monoclinic HfO2 in P21/c, Mo on Hf's site, charge +2 by DFT (r2SCAN) → separation between molybdenum and its 7th closest neighboring oxygen atom 2.23 Å, bond-stretching force constant k between Mo and its 7th closest O atom -2.3 eV/Å²